When cubic nickel monoaluminide (NiAl) in Pm-3m, cubic (relaxed [100] tensile loading at a fixed hydrostatic pressure of −2 GPa, stress and strain measured from equilibrium at that pressure) is calculated with r2SCAN, the volumetric strain at a tensile strain of 15% is 2.7 %, the volumetric strain at a tensile strain of 17.5% is 3.2 %, the volumetric strain at a tensile strain of 20% is 3.6 %, the volumetric strain at a tensile strain of 22.5% is 4.1 %, the volumetric strain at a tensile strain of 25% is 4.7 % and the volumetric strain at a tensile strain of 27.5% is 5.5 %.

We ran r2SCAN on hexagonal cadmium sulphide (CdS) in P6_3mc, hexagonal (hexagonal wurtzite, shear plane (10-10), shear direction [-12-10], cell otherwise free to deform) and found that its change in volume when sheared to 21% strain is -2.9 %, its change in volume when sheared to 24.5% strain is -4.0 %, its change in volume when sheared to 26.3% strain is -4.6 %, its change in volume when sheared to 28% strain is -5.2 %, its change in volume when sheared to 29.8% strain is -5.9 % and its change in volume when sheared to 31.5% strain is -6.6 %.

When cubic platinum dialuminide (PtAl2) in Fm-3m, cubic (fluorite phase, relaxed tensile test along [111], constant confining pressure of 4 GPa, σ and ε referenced to the hydrostatically compressed crystal) is calculated with r2SCAN, the volumetric strain at a tensile strain of 1% is 0.3 %, the volumetric strain at a tensile strain of 2.5% is 0.6 %, the volumetric strain at a tensile strain of 5% is 1.3 %, the volumetric strain at a tensile strain of 7.5% is 1.9 %, the volumetric strain at a tensile strain of 10% is 2.3 % and the volumetric strain at a tensile strain of 12.5% is 2.5 %.

We ran r2SCAN on an ordered alloy formed by replacing 1 out of every 16 Ge atoms with Pb in germanium (Ge) in Fd-3m, cubic (neutral Ge15Pb supercell, space group F-43m, (111)[11-2] shear, all other stress components relaxed) and found that its change in volume when sheared to 1.4% strain is 0.1 %, its change in volume when sheared to 3.5% strain is 0.0 %, its change in volume when sheared to 7% strain is 0.0 %, its change in volume when sheared to 10.5% strain is 0.0 %, its change in volume when sheared to 14% strain is -0.1 % and its change in volume when sheared to 17.5% strain is -0.4 %.

When cubic gallium antimonide (GaSb) in F-43m, cubic (stretched along [221], otherwise unconstrained) is calculated with r2SCAN, the volumetric strain at a tensile strain of 1% is 0.6 %, the volumetric strain at a tensile strain of 2.5% is 1.5 %, the volumetric strain at a tensile strain of 5% is 3.1 %, the volumetric strain at a tensile strain of 7.5% is 4.6 %, the volumetric strain at a tensile strain of 10% is 6.1 % and the volumetric strain at a tensile strain of 12.5% is 7.5 %.

When an ordered alloy formed by replacing 1 out of every 16 Ru atoms with Pt in ruthenium metal (Ru) in P6_3/mmc, hexagonal (P-6m2 Ru15Pt cell, zero net charge, [0001] tensile loading, transverse and shear stresses relaxed) is calculated with r2SCAN, the volumetric strain at a tensile strain of 1% is 0.5 %, the volumetric strain at a tensile strain of 2.5% is 1.4 %, the volumetric strain at a tensile strain of 5% is 3.0 %, the volumetric strain at a tensile strain of 7.5% is 4.6 %, the volumetric strain at a tensile strain of 8.8% is 5.4 % and the volumetric strain at a tensile strain of 10% is 6.1 %.

We ran r2SCAN on In2O3 in Ia-3 (bixbyite-type structure, in tension along [110], other stresses relaxed) and found that its volumetric strain at a tensile strain of 1% is 0.3 %, its volumetric strain at a tensile strain of 2.5% is 0.8 %, its volumetric strain at a tensile strain of 5% is 1.7 %, its volumetric strain at a tensile strain of 7.5% is 2.5 %, its volumetric strain at a tensile strain of 10% is 3.3 % and its volumetric strain at a tensile strain of 12.5% is 4.2 %.